Q: What does r2SCAN ΔSCF on r2SCAN+rVV10 geometries give for a surface Rh atom (bonded to 9 Rh, and to I of the adsorbate; level with the adsorbate-free surface's top heavy atom; one of 9 alike) beside reacted SiI4 (split into ISi (on Rh) and 3 × I (on Rh)) on bare Rh(111) surface (surface concentration Γ = 1.01 nm⁻²) (remark: its lab check passed, but had no case like this; other products may be lower)?
A: The core-level Rh 3d5/2 binding energy (from the Fermi level, calibrated to one measured line) is 306.89 eV, the core-level Rh 3d5/2 binding-energy shift (relative to the substrate's own line) is -0.33 eV, the initial-state part of the Rh 3d5/2 shift (relative to the substrate's own line) is -0.40 eV and the final-state (screening) part of the Rh 3d5/2 shift (relative to the substrate's own line) is 0.07 eV.